Formula; Theory; Remark; Result
cubic PbF2(110)/cubic PbSe(110) interface; r²SCAN+rVV10 with HSE06 band edges; -; "valence band step from PbSe to PbF2 -2.92 eV; conduction band step from PbSe to PbF2 2.19 eV"
P-43m Cu3TaTe4(110) on F-43m TiNiSn(110); r²SCAN+rVV10 with HSE06 band edges; -; "valence band step from TiNiSn to Cu3TaTe4 -0.208 eV; conduction band step from TiNiSn to Cu3TaTe4 0.830 eV"
monoclinic Ga2S3(010)/rhombohedral CuInO2(11-20) interface; r²SCAN+rVV10 with HSE06 band edges; -; "valence band step from CuInO2 to Ga2S3 0.0894 eV; conduction band step from CuInO2 to Ga2S3 1.38 eV"
cubic NaCl(100)/monoclinic SrNb2O6(011) interface; r²SCAN+rVV10 with HSE06 band edges; -; "valence band step from SrNb2O6 to NaCl 0.0111 eV; conduction band step from SrNb2O6 to NaCl 2.19 eV"
orthorhombic SrSnO3(010)/triclinic Nb2Se9(001) interface; r²SCAN+rVV10 with HSE06 band edges; -; "valence band step from Nb2Se9 to SrSnO3 -0.666 eV; conduction band step from Nb2Se9 to SrSnO3 1.42 eV"
trigonal Er2O2Se(0001)/orthorhombic Ag2O3(010) interface; r²SCAN+rVV10 with HSE06 band edges; 4f levels left out; "valence band step from Ag2O3 to Er2O2Se 1.05 eV; conduction band step from Ag2O3 to Er2O2Se 2.32 eV"
hexagonal BN(0001)/orthorhombic MgB4(100) interface; r²SCAN+rVV10 with HSE06 band edges; -; "valence band step from MgB4 to BN -4.28 eV; conduction band step from MgB4 to BN 0.560 eV"
I41/amd GdVO4(100) on P21/m V2O5(001); r²SCAN+rVV10 with HSE06 band edges; 4f levels left out; "valence band step from V2O5 to GdVO4 1.58 eV; conduction band step from V2O5 to GdVO4 3.21 eV"